polar o-ZrO₂ with 6.25% of the cations replaced by Er and 1.56% of the O sites left vacant as compensation, film orientation (111), 0% biaxial strain, Zr₃₀Er₂O₆₃ simulation cell, one quasi-random structure by LDA (remark: not checked against measurements) => a 5.215 Å, unit-cell edge b 5.031 Å, cell parameter c 5.064 Å